Computed values

compound & symmetry & functional & result \\
\hline
SnGaTi4 & C2/m & r2SCAN meta-GGA & mean Bader basin volume V_Bader of Ti 14.1 Å³; mean Bader basin volume V_Bader of Ga 21.0 Å³; mean Bader basin volume V_Bader of Sn 25.7 Å³ \\
MoSn3F9 & Cc & r2SCAN+U & mean Bader basin volume V_Bader of Sn 25.7 Å³; mean Bader basin volume V_Bader of Mo 13.0 Å³; mean Bader basin volume V_Bader of F 15.3 Å³ \\
BeIrAcN & P4/nmm & r2SCAN meta-GGA & mean Bader basin volume V_Bader of Ac 21.7 Å³; mean Bader basin volume V_Bader of Ir 23.1 Å³; mean Bader basin volume V_Bader of Be 1.9 Å³; mean Bader basin volume V_Bader of N 17.0 Å³ \\
Al5Au3Sr2 & Ibam & r2SCAN meta-GGA & mean Bader basin volume V_Bader of Sr 18.7 Å³; mean Bader basin volume V_Bader of Au 35.0 Å³; mean Bader basin volume V_Bader of Al 14.0 Å³ \\
Sn3Pd12Sb & P4/mmm & r2SCAN meta-GGA & mean Bader basin volume V_Bader of Pd 16.1 Å³; mean Bader basin volume V_Bader of Sn 15.6 Å³; mean Bader basin volume V_Bader of Sb 17.1 Å³ \\
Mo2Nb2Ta & Cmcm & r2SCAN meta-GGA & mean Bader basin volume V_Bader of Ta 16.6 Å³; mean Bader basin volume V_Bader of Nb 15.7 Å³; mean Bader basin volume V_Bader of Mo 18.3 Å³ \\
Tl2SnAs2Se6 & P-3 & r2SCAN+rVV10 & mean Bader basin volume V_Bader of Tl 30.2 Å³; mean Bader basin volume V_Bader of Sn 17.3 Å³; mean Bader basin volume V_Bader of As 21.9 Å³; mean Bader basin volume V_Bader of Se 31.6 Å³ \\
Eu2SiO3Cl2 & I4/m & r2SCAN meta-GGA & mean Bader basin volume V_Bader of Eu 19.2 Å³; mean Bader basin volume V_Bader of Si 2.8 Å³; mean Bader basin volume V_Bader of O 15.3 Å³; mean Bader basin volume V_Bader of Cl 29.9 Å³ \\
C16H10CdN6S2 & P-1 & r2SCAN+rVV10 & mean Bader basin volume V_Bader of Cd 15.8 Å³; mean Bader basin volume V_Bader of C 9.9 Å³; mean Bader basin volume V_Bader of N 15.5 Å³; mean Bader basin volume V_Bader of H 5.5 Å³; mean Bader basin volume V_Bader of S 31.0 Å³ \\
CoIrPt & I4mm & r2SCAN meta-GGA & mean Bader basin volume V_Bader of Co 9.6 Å³; mean Bader basin volume V_Bader of Ir 15.3 Å³; mean Bader basin volume V_Bader of Pt 15.8 Å³ \\
FeCo2Pt6 & Fmmm & r2SCAN meta-GGA & mean Bader basin volume V_Bader of Fe 9.4 Å³; mean Bader basin volume V_Bader of Co 9.9 Å³; mean Bader basin volume V_Bader of Pt 16.4 Å³ \\
RhPt12Sn3 & P4/mmm & r2SCAN meta-GGA & mean Bader basin volume V_Bader of Rh 13.7 Å³; mean Bader basin volume V_Bader of Pt 16.8 Å³; mean Bader basin volume V_Bader of Sn 13.5 Å³ \\